Computed values

MnFeSi2 [P4/mmm] | r2SCAN | μ_Mn: 0.85 μ_B | μ_Fe: -0.18 μ_B
trigonal NaTlPuCl6 [P-31c] | r²SCAN+U | μ_Pu: 3.87 μ_B
orthorhombic Sc3MnGa2 [Cmmm] | r2SCAN | μ_Mn: 3.94 μ_B
monoclinic K2InPuCl6 [P21/c] | r²SCAN+rVV10 | μ_Pu: 4.70 μ_B